formula	case	method	remark	average length of the bonds undergoing the stretching vibration [Å]	longitudinal Cartesian force constant between the bonded atoms [eV/Å²]	relative weight of the specified vibration in the band [%]
(101) surface of α-cristobalite SiO₂ with 4.9 Q³ silanols/nm²	band of the Si-O stretch of OH bonded to Si (mixed with the bend of OH bonded to Si; the lower in wavenumber of 2 such; 2 modes per cell) at the reacting site after the step O-H* + SiMe3(OEt) → O-SiMe2(OEt)* + CH4, 1.6 nm² cell	r²SCAN+rVV10	the product may have lower forms	1.625	26.7	62